Simulation summary

We ran r2SCAN with a full core hole on an O atom (neighbours Ga at 1.84 Å (which has 4 O), Ga at 1.88 Å (4 O), Zn at 1.98 Å (4 O); 3.63 Å from the defect) at an O vacancy (charge 0; the missing O was bonded to 2 Ga and 1 Zn; nearest metals Ga at 1.3 Å, Ga at 1.3 Å, Zn at 3.0 Å, Zn at 3.0 Å and Zn at 3.5 Å) in amorphous indium gallium zinc oxide with an atomic ratio of In:Ga:Zn = 1:3:6 (broadening = 1 eV, energy calibrated to expt. ZnO peak) (remark: not checked against measurements; a learned potential made the glass; includes a lasting rearrangement of the glass) and found that its σ_peak (O K-edge absorption, 1st of 3 peaks) is 1.12 Mb, its absolute height of the 2nd of 3 peaks in the oxygen K-edge absorption spectrum is 1.06 Mb and its photoabsorption cross-section σ at the 3rd of 3 O K-edge peaks is 0.47 Mb.

When an O atom (neighbours In at 2.06 Å (which has 5 O), In at 2.09 Å (5 O), In at 2.15 Å (5 O)) in amorphous indium gallium zinc oxide with an atomic ratio of In:Ga:Zn = 3:1:1 (quenched structure 1, no defects, broadening of 1 eV, energy axis shifted so the ZnO peak matches experiment) is calculated with LAK with a full core hole on r2SCAN geometries (remark: not checked against measurements; a learned potential made the glass), the σ_peak (O K-edge absorption, 1st of 2 peaks) is 1.02 Mb and the absolute height of the 2nd of 2 peaks in the oxygen K-edge absorption spectrum is 0.44 Mb.

We ran r2SCAN with half a core hole on an O atom (neighbours Zn at 2.05 Å (which has 4 O), Zn at 2.05 Å (4 O), In at 2.10 Å (5 O), In at 2.21 Å (5 O)) in amorphous InGaZnO4 of low density (4.75 g/cm³) (defect-free, quenched sample 4, 1 eV broadening, energy scale calibrated to ZnO's measured peak) (remark: not checked against measurements; a learned potential made the glass) and found that its σ_peak (O K-edge absorption, 1st of 4 peaks) is 0.92 Mb, its absolute height of the 2nd of 4 peaks in the oxygen K-edge absorption spectrum is 1.14 Mb, its photoabsorption cross-section σ at the 3rd of 4 O K-edge peaks is 1.03 Mb and its absolute height of the 4th of 4 oxygen K-edge XAS peaks is 0.46 Mb.

We ran r2SCAN with a full core hole on an O atom (neighbours Ga at 1.88 Å (which has 4 O), In at 2.21 Å (6 O), In at 2.22 Å (6 O), In at 2.36 Å (6 O)) in amorphous In-Ga oxide (In:Ga = 1:1) (defect-free, quenched sample 3, 1 eV broadening, energy scale calibrated to ZnO's measured peak) (remark: not checked against measurements; a learned potential made the glass) and found that its σ_peak (O K-edge absorption, 1st of 2 peaks) is 1.55 Mb and its absolute height of the 2nd of 2 peaks in the oxygen K-edge absorption spectrum is 0.82 Mb.